compound, symmetry, system, theory, remark, result
B3AlAsSb3, "P3m1, no. 156", -, DFT-PBEsol, -, incompressibility 86 GPa
Ca2ZnO3, "Cmc2_1, no. 36", -, TASK, -, calculated min. direct gap 4.654 eV
MgAuCuGa, F-43m, -, DFT-HSE06, -, incompressibility 96 GPa
LiNbRhIn, "F-43m, no. 216", -, PET-OMat-S (machine-learned potential), without LO-TO splitting, highest phonon wavenumber at q = 0 (without LO–TO splitting) 394 1/cm
wolframite-type GaTaO4, P2/c, +2.4% biaxial strain in the (001) plane, MACE-MPA-0+D3(BJ) (machine-learned potential), -, lowest zone-centre optic mode frequency (negative when imaginary) 98.31 1/cm
FrRbK2OBr2, I4mm, -, DSH, -, calculated Eg 4.2 eV
BaSrC2O6, "P2_1/m, no. 11", -, DFT-HSE06, -, mass density 3.885 g/cm³; average distance from each atom to its closest neighbor 1.544 angstrom; unit cell dimension a 6.743 angstrom; cell parameter along the b axis 5.315 angstrom; lattice constant c 8.471 angstrom; cell angle beta (conventional cell) 103.7 °
BiAsSeTe2, P2/m, -, r2SCAN+D3(BJ), doubtful, reciprocal of the direction-averaged inverse hole effective mass 0.259 mₑ
CaInI3, Cmcm, -, DFT-PBEsol, -, lowest zone-centre optic mode frequency (negative when imaginary) 14.63 1/cm; ε∞ (isotropic average) 5.352; orientationally averaged refractive index in the long-wavelength limit 2.313
Ta2Ru3, Fmmm, -, DFT-PBEsol, -, volume 15 Å³ per atom
BeAgAuGeO4, "I-4, no. 82", -, DFT-HSE06, -, heat of formation -1.2 eV per atom
F, R-3m, -, rVV10, -, volume 13 Å³ per atom